First-principles data

tetragonal ordered Cs$_{0.5}$K$_{0.5}$LiSe (P4mm) / mBEEF / heat of formation -1.34 eV/atom
cubic HfV$_4$W (F$\bar{4}$3m) / MACE-MPA-0 (machine-learned potential) / heat of formation -0.05 eV/atom
monoclinic YScAu$_4$ (C2/m) / PET-OMat-S (machine-learned potential) (remark: without LO-TO splitting) / highest Γ-point phonon frequency 219 1/cm
monoclinic ordered Hg$_{0.25}$Zn$_{0.75}$S$_{0.5}$Se$_{0.5}$ (Pm) / PET-MAD-S 1.6 (machine-learned potential) (remark: without LO-TO splitting) / highest Γ-point phonon frequency 315 1/cm